Computed values

When CePmCl5 (space group P21/m) is calculated with r2SCAN+U, the net magnetic moment excluding Pm 4f moments is 2 μB per formula unit and the magnetization excluding the Pm 4f moments is 0.12 T.